First-principles data

glassy Al17.5Si10.5Ta7O64.9 | HSE06 (remark: a learned potential made the glass) | calculated band gap including tail states: 5.02 eV
glassy Al18.9La13.6Ta5.3O62.1 | HSE06 (remark: a learned potential made the glass) | calculated band gap including tail states: 5.18 eV
glassy Si22.5Sr16.3O61.2 | HSE06 (remark: a learned potential made the glass) | calculated band gap including tail states: 5.27 eV
glassy Si18.9Ta9.1Y4.6O67.4 | HSE06 (remark: a learned potential made the glass) | calculated band gap including tail states: 5.15 eV
glassy Si–Y–Al–O–N (18.2 at.% Si, 13.5 at.% Y, 7.9 at.% Al, 44.1 at.% O and 16.3 at.% N) | HSE06 (remark: a learned potential made the glass) | calculated band gap including tail states: 4.49 eV
glassy Si–Al–Y–O–N (20.1 at.% Si, 11.6 at.% Al, 7 at.% Y, 47.8 at.% O and 13.5 at.% N) | HSE06 (remark: a learned potential made the glass) | calculated band gap including tail states: 4.86 eV
glassy Si25.9La6.9Ti1.7O65.5 | HSE06 (remark: a learned potential made the glass) | calculated band gap including tail states: 5.18 eV
glassy Si20.6La13.1Ti1.8O64.5 | HSE06 (remark: a learned potential made the glass) | calculated band gap including tail states: 5.36 eV
amorphous Si58La26Al16 oxide | HSE06 (remark: a learned potential made the glass) | calculated band gap including tail states: 5.88 eV
glassy Si–Ta–Al–O–N (21.3 at.% Si, 11.9 at.% Ta, 1.8 at.% Al, 44.8 at.% O and 20.2 at.% N) | HSE06 (remark: a learned potential made the glass) | calculated band gap including tail states: 3.40 eV
glassy Si–Sc–Al–Ti–O–N (14.2 at.% Si, 11 at.% Sc, 10.2 at.% Al, 3.9 at.% Ti, 45.4 at.% O and 15.1 at.% N) | HSE06 (remark: a learned potential made the glass) | calculated band gap including tail states: 3.65 eV
glassy Si20.5Al15.4O64.1 | HSE06 (remark: a learned potential made the glass) | calculated band gap including tail states: 5.78 eV
glassy Si21.9Al11.6Ti1.8O64.7 | HSE06 (remark: a learned potential made the glass) | calculated band gap including tail states: 5.24 eV
glassy Al18.5Ta12.7Si3.1O65.7 | HSE06 (remark: a learned potential made the glass) | calculated band gap including tail states: 4.96 eV
amorphous Si72Ta28 oxynitride with 15% N | HSE06 (remark: a learned potential made the glass) | calculated band gap including tail states: 4.12 eV
glassy Si20.7Sr12.7Al5O61.6 | HSE06 (remark: a learned potential made the glass) | calculated band gap including tail states: 5.27 eV